Simulation summary

Zr8Re [R-3, no. 148], nonmagnetic calculation
functional: r2SCAN
mean atomic volume: 22.2 A^3/atom

Ga2SeS [P2/m]
functional: r2SCAN+rVV10
mean atomic volume: 23.4 A^3/atom

Ga2Se5 [P2_12_12, no. 18]
functional: r2SCANh
mean atomic volume: 26.4 A^3/atom

DyScS3 [Pnma, no. 62]
functional: r2SCANh
mean atomic volume: 21.2 A^3/atom